First-principles data

cubic strontium scandium silver oxide (Sr2ScAgO6) (space group Fm-3m) by DD-r2SCANH => calculated lowest direct bandgap 1.590 eV